gas-phase reaction MoOF4 → MoF4 + O; r²SCAN-D4//PBE0-D3(BJ) (remark: not checked against measurements); reaction enthalpy at 298 K 617.7 kJ mol⁻¹
WSi2 in No. 139, off-center substitutional N at the Si site; r2SCAN meta-GGA (remark: not checked against measurements); formation energy above that of the most favorable N site, at the W-rich extreme where the formation energy of a native defect falls to zero 0.00 eV; formation energy above that of the most favorable N site, at the Si-rich extreme where the formation energy of a native defect falls to zero 3.91 eV; formation energy above that of the most favorable N site, for chemical potentials at the middle of their allowed range 0.00 eV
bixbyite In2O3, O_i–Zr_In, charge +1, C1 symmetry, local vibrational mode: the highest of 2, mainly a stretch of O-O; r2SCAN meta-GGA (remark: its lab check passed, but had no case like this); Δω_harm (¹⁶O → ¹⁸O at the defect O) -24.6 1/cm; harmonic ¹⁶O → ¹⁸O isotope shift for an O atom 1.47 Å from the defect O atom -25.8 1/cm
Ru(0001) with one hcp-bound O atom per four top-layer Ru atoms (2×2 periodicity), Mo atom (bonded to O and 4 Cl, and to O of the surface) of intact adsorbed MoOCl4, surface coverage 0.99 nm⁻²; RPBE ΔSCF on r²SCAN+rVV10 geometries (remark: its lab check passed, but had no case like this; its calibration, in a metal, may not carry over; at best metastable, as a reacted form is lower; less sure for a transition metal in a compound); Mo 3d5/2 core-level binding energy relative to E_F (calibrated against one experimental peak) 229.51 eV
low-density amorphous structure of InGaZnO4 at 4.75 grams per cubic centimetre, Ga atom (neighbours O at 1.81, 1.89 and 1.97 Å; H at 1.53 Å; nearest metal In at 3.09 Å; 1.53 Å from the defect) at interstitial H (charge -1; as H on metal; nearest metals Ga at 1.5 Å, Ga at 3.2 Å and In at 4.0 Å); r2SCAN meta-GGA (remark: not checked against measurements; a learned potential made the glass; usually not the lowest form at this charge; without the cell's charged background, about 0.2 eV higher per unit of positive charge; with the core hole its sign may differ); Ga 1s XPS binding energy shift (initial-state approximation) referenced to the mean of all Ga sites in the defect-free film -0.03 eV; initial-state chemical shift of the Ga 1s XPS binding energy from the same atom's defect-free value -0.15 eV
α-cristobalite SiO2(101) with 4.9 Cl per nm², reaction Ru(tmm)(CO)3 → Ru(tmm)(CO)2* + CO (Ru(tmm)(CO)3 = tricarbonyl(trimethylenemethane)ruthenium), 1.63 nm² cell; r²SCAN+rVV10; Bader partial charge on the reacting Cl atom in the transition-state structure -0.77 e; Bader partial charge on the reacting Ru atom in the transition-state structure 0.83 e; Bader partial charge on the reacting C atom in the transition-state structure 1.17 e
MgCl2(10-14), reaction Mg(Me2amd)2* → Mg vacancy + Mg(Me2amd)2(g) (Me2amd = N,N'-dimethylacetamidinate) at a top Mg atom (originally bonded to 5 Cl), 1.56 nm² cell; RPBE//r²SCAN+rVV10 (remark: not checked against measurements); etch product desorption energy 0.67 eV
amorphous In-Zn oxide (In:Zn = 1:3), Zn atom (bonded to 4 O; 3.25 Å from the defect) at interstitial H (charge -1; as H on metal; nearest metals Zn at 1.7 Å, In at 1.9 Å, Zn at 2.6 Å, Zn at 2.8 Å and Zn at 3.2 Å); LAK on r²SCAN geometries (remark: such values missed their lab check; a learned potential made the glass; usually not the lowest form at this charge); nuclear quadrupole coupling constant C_Q of ⁶⁷Zn -18.6 MHz
F⁻-assisted hydrolysis of the Si–O bond in Si(OSiH3)2F-OSiH3 (SiO2 cluster model) in aqueous solution, 3 extra explicit H2O, [etchant] = 1 M, associative pathway; PBE0-D3(BJ)/SMD//B3LYP-D4 (remark: this method missed its lab check; the change with temperature is unreliable); log₁₀(k_TST/s⁻¹) per bond (80 °C, [etchant] = 1 M) 3.2
NH2/NH-terminated β-Si3N4(0001) (6.0 NH2 nm⁻², 6.0 NH nm⁻²), gain peak (mostly the scissor of NH2 bonded to Si) in the infrared difference spectrum (after less before, reacting groups only, field normal to the surface, 20 cm-1 line width) of the step N-H* + Hf(NEtMe)4 → N-Hf(NEtMe)3* + HNEtMe, lateral cell size 1.5 nm²; r²SCAN+rVV10 (remark: such values missed their lab check in r2SCAN+rVV10; the product may have lower forms); harmonic frequency 1561 1/cm
dissociative electron capture by gaseous HfCl(NH2)2 to give Hf(NH2)2 + Cl⁻; B2GP-PLYP-D3(BJ)//ωB97X-D3(BJ) (remark: not checked against measurements; the spin-orbit correction may lower a closed shell slightly too much); thermodynamic energy threshold E_thr at 0 K 1.70 eV
SiH3F* dissociation to SiH3* + F* on Si-terminated RhSi(011), a MnP-type structure indexed with b < a < c; optB88-vdW//rev-vdW-DF2 (remark: the same calculation in rev-vdW-DF2 missed its lab check; only an estimate, as no saddle converged); reaction barrier measured from the adsorbed reactant 0.18 eV; transition-state energy relative to the gas-phase reactant -0.39 eV